When Au3Cu (P63/mmc) is calculated with EAM (force field), the enthalpy of mixing ΔH_mix with respect to pure P63/mmc copper and P63/mmc gold is -67.96 meV/atom.